With DFT (r2SCAN), we obtain for Zn2SiO5 (Imm2) a per-atom electron population of the occupied Zn(3d) states of 9.9, an occupied Zn 3d band centre relative to the VBM of -4.85 eV, a per-atom electron population of the occupied Si(3p) states of 0.9, an occupied Si 3p band centre relative to the VBM of -5.27 eV, a per-atom electron population of the occupied O(2p) states of 5.0 and an occupied O 2p band centre relative to the VBM of -3.85 eV.